Calculated properties

Q: What does rVV10 give for Sc₂Ge₂Te₅ (P3̄m1)?
A: The enthalpy of formation is -0.67 eV/atom.

Q: What does GGA-PBEsol give for ordered TaAs₀.₅P₀.₅ (Imm2)?
A: The enthalpy of formation is -0.80 eV/atom.

Task: estimate the PET-MAD-S 1.6 (machine-learned potential) result for AgAu2Sn (F-43m).
Answer: enthalpy of formation 0.07 eV/atom

Task: estimate the GGA-PBEsol result for ordered Zr₀.₅Hf₀.₅O₂ (P4/mmm).
Answer: enthalpy of formation -3.48 eV/atom

Q: What does MACE-MPA-0+D3(BJ) (machine-learned potential) give for Zn₂AsI (P3m1)?
A: The enthalpy of formation is -0.30 eV/atom.

Q: What does MACE-MPA-0 (machine-learned potential) give for PbMnPAs (P3m1)?
A: The enthalpy of formation is 0.11 eV/atom.

Task: estimate the TPSS result for potassium germanium triiodide (Pm3̄m).
Answer: enthalpy of formation -0.87 eV/atom

Task: estimate the r²SCAN result for NbBi₂O₆ (Pbca).
Answer: enthalpy of formation -1.80 eV/atom

Task: estimate the GGA-PBEsol result for lithium nitridoferrate(III) (Ibam).
Answer: enthalpy of formation -0.50 eV/atom

Task: estimate the GGA-PBE result for NiCu₂AuSn₂ (I4mm).
Answer: enthalpy of formation -0.08 eV/atom

Task: estimate the PBE+D3 result for Ca₂InGe (Fmmm).
Answer: enthalpy of formation -0.58 eV/atom

Task: estimate the GGA-PBEsol result for ordered Mg₀.₄Zn₀.₆O (Cm).
Answer: enthalpy of formation -1.97 eV/atom

Q: What does GGA-PBEsol give for Mg₅ZnSSe₅ (Pm) (remark: doubtful: it includes the strain energy of another functional's geometry)?
A: The enthalpy of formation is -1.15 eV/atom.

Q: What does DFT-LDA give for ordered In₀.₇₅Al₀.₂₅P₀.₇₅As₀.₂₅ (P3m1) (remark: doubtful: it includes the strain energy of another functional's geometry)?
A: The enthalpy of formation is -0.27 eV/atom.

Q: What does GGA-PBE give for HfZrGe2O8 (I-4) (remark: doubtful: it includes the strain energy of another functional's geometry)?
A: The enthalpy of formation is -2.52 eV/atom.

Task: estimate the GGA-PBE result for Ba₁₀InAl₁₀Bi (Pmm2) (remark: doubtful: it includes the strain energy of another functional's geometry).
Answer: enthalpy of formation -0.36 eV/atom